Computed values

With PBEsol on HSE06 geometries, we obtain for an O vacancy (charge 0; 0.2 Å into the amorphous SiO2 from the interface; nearest its centre are Si at 1.3 Å, Si at 1.4 Å and O at 2.2 Å) in a stack of SiO2 on Si(110) (remark: atoms' shifts narrowly missed their lab check; one small model of the interface) an initial-state Si 2p BE shift due to the defect for the atom with the higher of 2 distinct values 3.1 Å from its center of 0.14 eV, an O 1s ΔBE due to the defect (initial state, single atom, r = 3.3 Å from the defect centre) of 0.05 eV, a Si 2p ΔBE due to the defect (initial state, single atom, r = 3.4 Å from the defect centre) of 0.29 eV, an O 1s ΔBE due to the defect (initial state, single atom, r = 3.4 Å from the defect centre) of 0.05 eV, a Si 2p ΔBE due to the defect (initial state, single atom, r = 3.5 Å from the defect centre) of 0.06 eV and a Si 2p ΔBE due to the defect (initial state, single atom, r = 3.6 Å from the defect centre) of -0.06 eV.

With PBEsol on HSE06 geometries, we obtain for a Si dangling bond (backed by three C) with added F (charge 0; 0.1 Å into the amorphous SiO2 from the interface at the Si face (0001) of 4H-SiC; nearest its centre are F at 0.8 Å, Si at 0.8 Å and C at 2.2 Å) in a stack of SiO₂/4H-SiC (polar faces, model 3) (remark: atoms' shifts narrowly missed their lab check; one small model of the interface) a Si 2p ΔBE due to the defect (initial state, single atom, r = 0.8 Å from the defect centre) of 0.66 eV, a C 1s ΔBE due to the defect (initial state, single atom, r = 2.2 Å from the defect centre) of 0.02 eV, a defect-induced initial-state C 1s binding-energy shift averaged over 2 atoms 2.3 Å from the defect center of 0.03 eV, an O 1s ΔBE due to the defect (initial state, single atom, r = 3.0 Å from the defect centre) of -0.06 eV, an O 1s ΔBE due to the defect (initial state, single atom, r = 3.1 Å from the defect centre) of -0.03 eV and a defect-induced initial-state Si 2p binding-energy shift averaged over 4 atoms 3.2 Å from the defect center of 0.02 eV.